DFT results

- orthorhombic YPtGa (Pnma): r2SCAN meta-GGA density 10.07 g/cm³, energy above the lowest-energy combination of other phases -74 meV atom⁻¹, cohesive energy 5.41 eV atom⁻¹, D(EF) 0.52 per eV per atom